Calculated properties

Formula & Symmetry & Case & Functional & Unit-cell edge length a [angstrom] & ρ$_{calc}$ [g/cm³] & avg. NN distance r$_{NN}$ [angstrom] & Shortest La–X distance (X in the first shell) [angstrom] & First-shell La bond distance (max.) [angstrom] & Volume strain ε$_{V}$ [%] & lab value \\
\hline
Os$_{4}$LaAs$_{12}$ & Im$\bar{3}$ & P = 6 GPa & r2SCAN meta-GGA & 8.471 & 9.828 & 2.482 & 3.222 & 3.222 & -3.698 & Os4LaAs12 (filled skutterudite, Im-3) at ambient pressure: a = 8.544 Å \\